Calculated properties

trigonal Ca₃STe₂ in P3̄m1, (112̄0) slab, 6.4 Å film by HSE06 => ⟨dNN⟩ 2.964 Å, height difference between the highest and lowest nuclei in the film 4.719 Å, minimum atomic pair distance r_min 2.775 Å
tetragonal Sr₂MnO₃F in P4/nmm by r²SCAN (remark: not the ground state) => unit cell dimension a 3.795 Å, c-axis lattice parameter 13.43 Å, calculated density 5.105 g/cm³, ⟨dNN⟩ 2.175 Å, minimum atomic pair distance r_min 1.922 Å
tetragonal SrZr₂Pt₂ in I4/mmm, neutral Sr vacancy, 25-atom cell by r²SCAN => density of electronic states g(E) within roughly 0.4 eV on either side of the Fermi level 0.573 states/eV per atom
Rh3Ni in I4/mmm by PET-OMat-S (machine-learned potential) => ΔHf 0.02 eV atom⁻¹
tetragonal Ca₄PtBiO in I4mm, neutral Bi vacancy, 35-atom cell, from the pure elements by HSE06 (remark: doubtful: it includes the strain energy of another functional's geometry) => defect formation enthalpy ΔHf 2.96 eV
BaCrS3 in P63/mmc, (10-10) surface, 11.4 Å film by r²SCAN => density of electronic states g(E) within roughly 0.2 eV on either side of the Fermi level 0.538 states/eV per atom, DOS spin polarization near EF 83.72 %, max. atomic spin moment ms 2.379 μB
trigonal Ba₂Sr₇ in P3̄m1, neutral Sr vacancy (next to 3 Ba and 5 Sr), 36-atom cell by r²SCAN => mean outward displacement of first-shell atoms from the defect site -0.174 Å, largest atomic shift in the host crystal 0.291 Å
monoclinic In₄Ga₄Se₇Te in Pm by r2SCAN+D3(BJ) => unit cell dimension a 6.799 Å, lattice constant b 3.926 Å, c-axis lattice parameter 16.69 Å, lattice angle β of the conventional cell 90.39 degrees
orthorhombic Sc₈P₄Se₃S in Fmm2 by r2SCAN+rVV10 (remark: doubtful: it includes the strain energy of another functional's geometry) => energy of mixing ΔE_mix (reference states: Sc₂PSe and Sc₂PS, both in space group Pmmn) 3.303 meV/atom
RhPtPd4 in C2/m by PBEsol => bulk modulus K 229 GPa
orthorhombic MgSn₂O₃ in Pmmn, freestanding sheet, 1 layer by r2SCAN+rVV10 => ionization potential (IP) 5.52 eV
cubic HfCu₄Zn in F4̄3m, Zr atom occupying a Hf lattice site, 1 in 4 by r²SCAN => unit cell dimension a 6.855 Å, average bond length at the dopant site (16 nearest neighbors) 2.884 Å, volume change per atom 0.360 %
rhombohedral Fr₃Cu₃As₂ in R3̄m, Sn atom occupying an As lattice site, 1 in 8 by r²SCAN => calculated widest band gap in the vicinity of the Fermi level 0.422 eV, calculated gap between the highest occupied and lowest unoccupied levels 0.171 eV
tetragonal BaPd₂GeAs in I4/mmm, (100) slab, 8.8 Å film by HSE06 => workfunction 3.54 eV
monoclinic Nb₃B₄ in C2/m by PBEsol+DMFT => maximum dynamically screened moment of a d shell in the paramagnetic state 0.038 μB, largest instantaneous d-electron local moment 1.683 μB
rhombohedral Cd₄HgSe₂Te₃ in R3m by Stillinger-Weber (force field) => bulk modulus K 46 GPa
orthorhombic Sc₃VO₇ in C222₁, Sn atom occupying a vanadium lattice site, 1 in 4 by PBEsol => calculated widest band gap in the vicinity of the Fermi level 1.687 eV, calculated gap between the highest occupied and lowest unoccupied levels 0.000 eV
CsCNSe in Pnma by r²SCAN => V/N 28.3 Å³ per atom
monoclinic InGaAl₈N₄P₆ in Cm by PBEsol => mean bond length at the In site for 3-fold coordination 2.259 Å, mean bond length at the Ga site for 3-fold coordination 2.079 Å
trigonal GaAl₃P₂As₂ in P3m1, (112̄0) slab, 7.9 Å film by PBEsol => ionization potential (IP) 5.57 eV
rhombohedral Rb₃K₂AgSb₂ in R3̄m, (101̄0) slab, 8.7 Å film by MS-B86bl (remark: doubtful: it includes the strain energy of another functional's geometry) => surface energy σ 0.28 J m-2
hexagonal TaSi₂, Li atom occupying a Si lattice site, 16.7% Li by PBEsol => density of electronic states g(E) within roughly 0.4 eV on either side of the Fermi level 0.505 states/eV per atom
tetragonal Cu₂InBi₂Se₂O₄ in I4/mmm, Fe atom occupying a Bi lattice site, 1 in 8 by r²SCAN (remark: doubtful: it includes the strain energy of another functional's geometry) => energy of substitution 0.30 eV
Li2PdTeO6 in R3, Br substituting for Te, 1 in 4 by r2SCAN+rVV10 => total spin magnetic moment of the cell 1 μB, max. atomic spin moment ms 0.208 μB
orthorhombic MgHg₂Te₃ in Imm2, Zn atom occupying a Mg lattice site, 1 in 5 by HSE06 => calculated widest band gap in the vicinity of the Fermi level 0.848 eV, calculated gap between the highest occupied and lowest unoccupied levels 0.848 eV
tetragonal LaTiSb₂ in P4/nmm, (100) slab, 12.7 Å film by PBEsol => density of electronic states g(E) within roughly 0.2 eV on either side of the Fermi level 1.013 states/eV per atom
cubic YRh₇ in Fm3̄m, Pd atom occupying a Rh lattice site (next to 12 Rh), 1 in 28 by optB88-vdW => density of electronic states g(E) within roughly 0.4 eV on either side of the Fermi level 1.072 states/eV per atom
ZrS in P4/nmm, Lu substituting for Zr, 1 in 16 by r²SCAN => density of electronic states g(E) within roughly 0.4 eV on either side of the Fermi level 0.571 states/eV per atom
BaSn3O4 in P-62c, Sr substituting for Ba, 16.7% Sr by HSE06 => calculated widest band gap in the vicinity of the Fermi level 2.583 eV, calculated gap between the highest occupied and lowest unoccupied levels 2.583 eV
trigonal MgScPt in P31m by MS0 => density of electronic states g(E) within roughly 0.4 eV on either side of the Fermi level 0.698 states/eV per atom
MgO in P63mc, (11-20) surface, 6.5 Å film by SCAN => ionization potential (IP) 5.88 eV [experimental value: MgO (Fm-3m): ionisation energy = 6.7 eV (MIES)]
monoclinic Ir₆CoNi in C2/m by PBEsol => unit cell dimension a 8.411 Å, lattice constant b 3.743 Å, c-axis lattice parameter 7.494 Å